Calculated properties

compound	symmetry	system	method	remark	substitutional energy [eV]
3C-elemental silver	-	Mn at a substitutional site (Mn_{Ag}), 1-in-27 replacement	DFT (LDA)	-	1.25
hexagonal InGaO3	-	Sn on the In site (Sn_{In}), 1-in-6 replacement	PBE+D3	doubtful: it includes the strain energy of another functional's geometry	0.75
In2Al2P3Sb	Pm	As substituting for P (site 2 of 3), 1 in 12	DFT-r2SCAN	doubtful: it includes the strain energy of another functional's geometry	0.03
Sn2SSe	Pmn21	Br substituting for S, 1 in 8	r2SCAN+rVV10	-	0.47